Computed values

ordered Mg$_{0.5}$Cd$_{0.5}$GeAs$_2$ (I$\bar{4}$, #82) | r2SCAN+rVV10 with the gap of HSE06, with independent particles | max. principal optical refractive index extrapolated to zero photon energy 3.36 | E$_0$ (Wemple-DiDomenico model) 3.2 eV
Te$_2$O$_5$ (P2$_1$, #4) | AMSET without the carriers' screening of phonons (r2SCAN's bands fitted to HSE06's, with spin-orbit coupling) | polar optical phonon (POP) fraction of intrinsic electron scattering at 600 K 88 % | best-to-worst-axis S²σ ratio at 600 K from AMSET, at the electron concentration that maximizes the best-axis S²σ 40.6 | peak n-type thermoelectric power factor S²σ at 600 K along the most favorable axis, from AMSET 4.0 μW/(cm K²) | n-type electrical conductivity from AMSET at a carrier density of 10¹⁹ cm⁻³ and T = 600 K 5 S/cm | AMSET carrier mobility at an n-type doping level of 10¹⁹ cm⁻³ and T = 600 K 3 cm²/(V s)
GaSn$_2$Bi (R3m, #160) | r2SCAN+rVV10 | daylight transmittance at a film thickness of 10 nm 32 % | quasi-static Q$_{LSPR}$ (−ε$_1$/ε$_2$) at 633 nm 0.00 | reflectance R at λ = 633 nm 41 % | polarization contrast in reflectance at 633 nm 1 points
RuIn$_3$ (P4$_2$/mnm, #136) | DD-r2SCANH with spin-orbit coupling | calculated energy band gap 0.55 eV
Ti$_4$AlCO$_2$ (P6$_3$/mmc, #194) | anisotropic Eliashberg theory in r2SCAN | T$_c$ (anisotropic Eliashberg, r2SCAN) 3.9 K
MgTeO$_4$ (P2/c, #13) | HSE06 hybrid DFT | calculated minimum direct band gap 3.91 eV | mass density 5.44 g/cm³ | energy above the lowest-energy combination of other phases -50 meV/atom
CaAg3Ga2 (P6/mmm), (21-32) surface | r2SCAN meta-GGA | E$_{vac}$ − E$_F$ 3.86 eV
strontium feldspar (SrAl$_2$Si$_2$O$_8$) | r2SCAN+rVV10 | mean atomic volume 13.4 A^3/atom
Th2S3-type Ti2O3 (Pnma) | HSE06 hybrid DFT | calculated minimum direct band gap 0.96 eV
ScTi3As2 (I4mm) | r2SCAN+rVV10 | K$_0$ 128 GPa
Zr$_2$GaN (P6$_3$/mmc, #194) | r2SCAN meta-GGA | mass density 6.86 g/cm³ | energy above the lowest-energy combination of other phases 69 meV/atom | energy of cohesion 6.02 eV per atom | density of states at the Fermi energy 0.31 per eV per atom
NbSe5 (Cmcm) | r2SCAN, from the optical spectrum | intraband plasma frequency 3.44 eV
Tb$_2$Mg(001) (I4/mmm, #139) | r2SCAN meta-GGA | specific surface energy 0.92 J/m²
NaBa3Ru2O9 (P63/mmc) | r2SCAN meta-GGA | formation enthalpy -2.12 eV per atom
Zn$_3$Al$_2$Se$_6$ (R3, #146) | perturbation theory (r2SCAN) | high-frequency dielectric constant used as input to AMSET 5.8
Zr$_6$OsSb$_2$ (P$\bar{6}$2m, #189) | r2SCAN meta-GGA | mean atomic volume 21.9 A^3/atom